Simulation summary

compound  space group  system  functional  remark  result
chalcopyrite CdGeAs2  I-42d  -  r2SCAN+rVV10 with HSE06 band edges  -  p-type Fermi-level pinning energy relative to the valence band maximum -0.32 eV; n-type doping limit (E_CBM − EF) -0.51 eV
Sr4Bi2O  I4mm, tetragonal  neutral Sr-site vacancy, Wyckoff position 4b (0, 0.5, 0.16), in the Sr-rich limit  r2SCAN+rVV10  -  formation energy E_f 3.43 eV
GeSiS4  I-4  S on Ge's site  r2SCAN with HSE06 band edges  -  0–0 transition energy for hole capture starting from charge state -1 2.21 eV; relaxation energy E_rel (hole capture, initial charge -1) 0.81 eV; mean phonon energy of the q → q + 1 hole-capture transition with q = -1 24 meV; lower-bound estimate of the Huang–Rhys parameter S for hole trapping in charge state -1 33.3; classical activation energy for non-radiative capture of a hole by the defect with charge -1 0.61 eV; PL peak position for radiative hole capture by the -1 charge state 1.40 eV
Zn2VN3  Cmc2_1, orthorhombic  C substitutional on N, at (0, 0.35, 0.85), Wyckoff 4a  r2SCAN with HSE06 band edges  -  number of unpaired electrons in the +3 charge state 0.00; number of unpaired electrons in the +1 charge state 0.00; number of unpaired electrons in the 0 charge state 1; number of unpaired electrons in the -1 charge state 0.00
MgSeO4  Pnma, orthorhombic  interstitial O  r2SCAN with HSE06 band edges  -  0–0 transition energy for hole capture starting from charge state -2 3.42 eV; relaxation energy E_rel (hole capture, initial charge -2) 1.36 eV; mean phonon energy of the q → q + 1 hole-capture transition with q = -2 45 meV; lower-bound estimate of the Huang–Rhys parameter S for hole trapping in charge state -2 29.9; classical activation energy for non-radiative capture of a hole by the defect with charge -2 0.78 eV; PL peak position for radiative hole capture by the -2 charge state 2.06 eV
κ-Al2O3  -  interstitial O  r2SCAN with HSE06 band edges  further charges may be stable  0–0 transition energy for hole capture starting from charge state -1 3.92 eV; relaxation energy E_rel (hole capture, initial charge -1) 2.68 eV; mean phonon energy of the q → q + 1 hole-capture transition with q = -1 45 meV; lower-bound estimate of the Huang–Rhys parameter S for hole trapping in charge state -1 59.4; classical activation energy for non-radiative capture of a hole by the defect with charge -1 0.14 eV; PL peak position for radiative hole capture by the -1 charge state 1.24 eV
zinc-blende GaAs  F-43m  Ga vacancy  HSE06 hybrid DFT  v_Ga can rearrange into a lower defect  acceptor level (0/-1) above Ev 0.27 eV; acceptor level (0/-1) below Ec 1.08 eV; double acceptor level (-1/-2) above Ev 0.46 eV; double acceptor level (-1/-2) below Ec 0.89 eV; triple acceptor level (-2/-3) above Ev 0.69 eV; triple acceptor level (-2/-3) below Ec 0.66 eV
YbOs2Si2  I4/mmm, tetragonal  -  r2SCAN meta-GGA  -  DOS at EF with SOC 1.52 per eV per atom